Computed values

Within mBEEF, IrSnTe4 [C2/m] (+3% uniaxial deformation along [001]) is found to have a DOS within ~0.2 eV of E_F of 0.447 states/eV per atom. SnZrICl5 [P1] was studied in PET-OMAD-S (machine-learned potential), where its formation energy from the elements equals -1.43 eV per atom. Within r2SCAN, ZrVWSi6 [Fmm2] is found to have a calculated density of 6.433 g/cc, a ⟨d_NN⟩ of 2.577 Å, a unit-cell edge length a of 4.605 Å, a cell length b of 8.077 Å, a c-axis length of 13.73 Å and a ⟨d_NN⟩ (Zr site, 10-fold coordination) of 2.694 Å. Rb2ScAgCl6 [Fm-3m] was studied in vdW-DF-cx, where its calculated bandgap equals 3.20 eV. CaCu2Sn2 [C2/m] (-1.5% uniaxial strain along [001], other dimensions held) was studied in HSE06, where its calculated bandgap equals 0.00 eV. Within r2SCAN, MgCdZn3S5 [R3m] (-2% uniaxial deformation along [1-100]) is found to have a volume per atom of 21.1 Å3/atom. Within PET-MAD-S 1.6 (machine-learned potential), MgY2Ag [P4/mmm] is found to have a bulk elastic modulus of 50 GPa. Hf3TiO8 [C2/m] (biaxially strained by -0.8% in the (001) plane) was studied in HSE06, where its calculated min. direct gap equals 4.243 eV. Within TM, rock-salt LaO [Fm-3m] (+3% biaxial strain in the (001) plane) is found to have a volume per atom of 17.7 Å3/atom. SrTaNO2 [P4mm] (on the lattice of BaTaNO2) was studied in DD-r2SCANH, where its calculated min. direct gap equals 3.395 eV. In experiments on unstrained SrTaNO2 (I4/mcm), the band gap is 2.1 eV. Within HSE06, Pt5In [P-62m] (biaxially strained by +0.8% in the (0001) plane) (remark: without LO-TO splitting) is found to have an ω_max(Γ) of 177 cm⁻¹. Within mTASK, Ba2Cd4P2SbAs [I4mm] is found to have a directionally averaged hole effective mass (harmonic mean) of 0.407 mₑ. Sc2GeO4 [R-3m] was studied in r2SCAN+D3(BJ), where its volume per atom equals 14.2 Å3/atom. Within TASK, Hg3Ga3Te2SeI3 [P31m] is found to have a conduction-band effective mass of 0.19 mₑ. Within PBEsol, dipotassium diselenide [P-6m2] is found to have a lowest optical phonon frequency at Γ (imaginary shown as negative) of 33.31 cm⁻¹. ScAlN2 [Pmn21] was studied in PET-OMAD-S (machine-learned potential), where its volume per atom equals 12.2 Å3/atom.